When a Zn atom (with a share of the trapped electrons; neighbours O at 2.02, 2.02 and 2.07 Å; nearest metal Ga at 2.44 Å; 1.59 Å from the defect) at an O vacancy (charge 0; the missing O was bonded to 1 Ga and 3 Zn; nearest metals Ga at 1.5 Å, Zn at 1.6 Å, Zn at 2.7 Å, Zn at 2.8 Å and Zn at 3.1 Å) in Ga-Zn-O in the amorphous phase (Ga:Zn at. ratio 1:5) is calculated with r2SCAN (remark: a learned potential made the glass), the increase in s-electron count within the atomic sphere relative to the same atom without the defect is 0.07.
When a Ga atom (with a share of the trapped electrons; neighbours O at 1.88, 1.92 and 1.99 Å; nearest metal Zn at 2.55 Å; 1.58 Å from the defect) at an O vacancy with one H 3.1 Å away (charge -1; as H on metal; the missing O was bonded to 1 Ga and 2 Zn; the metals nearest to the vacant site are Zn at 1.6 Å, Ga at 1.6 Å, Zn at 2.2 Å, Zn at 2.6 Å and In at 3.3 Å) in a-In–Ga–Zn–O with cation ratio In:Ga:Zn = 2:1:1 is calculated with r2SCAN (remark: a learned potential made the glass; the structure isn't a minimum in HSE06; it may ionize in a larger cell; metals trap two of the electrons, and in HSE06 such forms are almost never as stable as charge +1), the increase in s-electron count within the atomic sphere relative to the same atom without the defect is 0.13.
We ran r2SCAN on an In atom (with a share of the trapped electrons; neighbours O at 2.15, 2.25 and 2.32 Å; nearest metal Ga at 2.67 Å; 3.34 Å from the defect) at interstitial H (charge -1; as a hydroxyl; nearest metals Ga at 2.4 Å, Ga at 2.5 Å, In at 2.6 Å, In at 2.9 Å and Ga at 3.3 Å) in a-In–Ga–Zn–O with cation ratio In:Ga:Zn = 3:2:1 (remark: a learned potential made the glass; metals trap two of the electrons, and in HSE06 such forms are almost never as stable as charge +1) and found that its increase in s-electron count within the atomic sphere relative to the same atom without the defect is 0.27.
When an In atom (with a share of the trapped electrons; neighbours O at 2.14, 2.21, 2.22 and 2.32 Å; nearest metal In at 2.85 Å; 2.85 Å from the defect) at interstitial H (charge -1; as a hydroxyl; nearest metals Zn at 2.5 Å, In at 2.6 Å, In at 2.9 Å, In at 2.9 Å and In at 3.0 Å) in In-Zn-O in the amorphous phase (In:Zn at. ratio 5:1) is calculated with r2SCAN (remark: a learned potential made the glass; it may ionize in a larger cell; metals trap two of the electrons, and in HSE06 such forms are almost never as stable as charge +1), the increase in s-electron count within the atomic sphere relative to the same atom without the defect is 0.13.